{"formula": "wurtzite aluminum nitride", "case": "complex of an oxygen-on-nitrogen substitution and a germanium-on-aluminum substitution, charge -1, spin 1/2, about C1 symmetry, nucleus: Ge with 2 N at 1.98 to 2.02 Å, part of the defect and with the most spin", "xc": "r2SCAN on HSE06 geometries", "remark": "this charge is never the stable one; the isotropic part lacks core polarization", "⁷³Ge isotropic HF parameter a [MHz]": 17.0, "⁷³Ge anisotropic hf coupling A_aniso (A∥ = A_iso + 2A_aniso) [MHz]": -19.8}
{"formula": "amorphous In-Zn oxide (In:Zn = 1:3)", "case": "O atom (bonded to 1 In and 3 Zn; 3.27 Å from the defect) at an O vacancy with one H 3.5 Å away (charge -1; as H on metal; the missing O was bonded to 1 In and 3 Zn; the metals nearest to the vacant site are Zn at 1.5 Å, Zn at 2.0 Å, Zn at 2.1 Å, In at 2.1 Å and In at 3.5 Å)", "xc": "DFT (r2SCAN)", "remark": "such values missed their lab check; a learned potential made the glass; it may ionize in a larger cell; metals trap two of the electrons, and in HSE06 such forms are almost never as stable as charge +1", "¹⁷O QCC (C_Q) [MHz]": 2.97, "quadrupole asymmetry parameter η": 0.89}